Calculations on MgPbO2 (space group P4mm) with rev-vdW-DF2 yield an electron effective mass of 0.57 electron masses.
With DFT-PBEsol, we obtain for La2Co2AlAs (space group P4mm) a magnetic moment of 0.15 μB per atom.
With DFT-r2SCAN, we obtain for PtVSi (space group F-43m) a density of states within about 0.2 eV of the Fermi level of 0.629 states/eV per atom, a spin polarisation near the Fermi level of 100 % and a largest spin moment on one atom of 1.114 μB.
With DFT-PBEsol, we obtain for cubic rubidium lead iodide (space group Pm-3m) a theoretical smallest direct gap of 1.191 eV.
Calculations on ordered In0.5Al0.5N (space group P3m1) (biaxially strained by -1.5% in the (0001) plane) with DFT (LDA) (remark: doubtful) yield a mean electronic relative permittivity of 6.090.
Calculations on ZnMn3O4 (space group R-3m) with DFT-PBEsol yield a volume of 10.2 Å³ per atom.
With DFT-PBEsol, we obtain for Cu2Co3 (space group P-3m1) a density of states within about 0.2 eV of the Fermi level of 0.696 states/eV per atom, a spin polarisation near the Fermi level of -50.26 % and a largest spin moment on one atom of 1.564 μB.
With PET-MAD-S 1.6 (machine-learned potential), we obtain for Ni7PdGe4Si4 (space group Pm) (-0.8% strain applied along the [001] axis) a volume of 13.0 Å³ per atom.
Calculations on InNbO4 (space group Cmmm) (+3.6% biaxial strain in the (010) plane, other dimensions held) with DFT-PBEsol yield a theoretical band gap of 1.74 eV.
Calculations on TaMoO4 (space group P21/c) with DFT-PBE yield a shortest distance from Mo to its first shell of neighbours of 2.089 Å and a longest distance from Mo to its first shell of neighbours of 2.159 Å.
With rev-vdW-DF2, we obtain for TiW3Si5 (space group Cm) a density of states within about 0.2 eV of the Fermi level of 0.228 states/eV per atom.
Calculations on FeCoPd (space group Imm2) with DFT-PBEsol yield a volume of 12.3 Å³ per atom.
Calculations on GaCe3 (space group Pm-3m) (at 1 GPa) with MACE-MPA-0 (machine-learned potential) (remark: without LO-TO splitting) yield a highest zone-center phonon of 111 cm⁻¹.
Measurements on Au4Mn (I4/m) find a saturation moment per atom of 0.83 μB (macroscopic magnetization). Calculations on Au4Mn (space group I4/m) with DFT-PBEsol yield a magnetic moment of 0.84 μB per atom.
Calculations on ZrNbSr2O6 (space group P4/mmm) (at 12 GPa) with DFT-PBE yield a volume of 13.2 Å³ per atom.
Calculations on Ga4C3 (space group R-3m) with SevenNet-0 (machine-learned potential) yield a formation energy of 0.43 eV per atom.